DFT results

DFT-HSE06 run on Ga dangling bond with two As and one O back-bond near the Al2O3/Ga-terminated GaAs(001) interface, 0.5 Å into the GaAs from interface 2, the lower cation-terminated (001) face of GaAs against Al2O3, total charge +1, reaction: Ga-H → bare Ga + H in a nearby bond (remark: one path at one site in one model; not checked against measurements) finished: energy of the transition state relative to the neutral passivated site alone and a hole at the valence edge of GaAs = 1.59 eV, energy of the final state relative to the neutral passivated site alone and a hole at the valence edge of GaAs = 1.46 eV